First-principles data

[PBEsol] adsorbate-free Ru(0001), band of the C-C stretch of CH bonded to two C, Pt and Ru (mixed with the bend of CH bonded to two C, Pt and Ru; C-C stretch of C bonded to three C and Pt; the higher in wavenumber of 2 such; one mode per cell) at the reacting site after the step Pt(MeCp)Me3 → C9H15Pt* + H* (Pt(MeCp)Me3 dissociates at a C-H bond of the ring's methyl), 1.0 nm² surface cell (remark: such values missed their lab check in r2SCAN+rVV10; the product may have lower forms): harmonic wavenumber = 1243 cm-1
[r2SCAN+rVV10] SiO2(101) (α-cristobalite, 4.9 single silanols/nm²), band of the symmetric B-Cl stretch of Cl bonded to B (mixed with the skeletal bend at B bonded to two Cl and O; motion of the slab's own bonds; one mode per cell) at the reacting site after the step O-H* + BCl3 → O-BCl2* + HCl, 1.6 nm² surface cell (remark: such values missed their lab check in r2SCAN+rVV10; the product may have lower forms; less sure, as it couples to atoms that were held): harmonic wavenumber = 528 cm-1, harmonic wavenumber with D in place of H = 528 cm-1
[r2SCAN] zircon-type hafnium orthosilicate, Al_{Si}-V_{O}, charge +1, Cs symmetry, local vibrational mode: the highest of 2, in a phonon gap (remark: its lab check passed, but had no case like this): harmonic wavenumber = 851 cm-1
[r2SCAN+rVV10] hydroxylated α-Al2O3(0001) with a bridging OH density of 15.3 nm⁻², band of the bend of OH bonded to two Al (mixed with the bend of OH bonded to two Al and Mo; the 4th highest in wavenumber of 7 such; one mode per cell) at the reacting site before the step O-H* + (O)2MoF4* → (O)3MoF3* + HF (earlier: MoF6 binds at O-H and loses F as HF, then the grafted group loses F as HF to another O-H), 1.4 nm² surface cell (remark: such values missed their lab check in r2SCAN+rVV10): harmonic wavenumber = 837 cm-1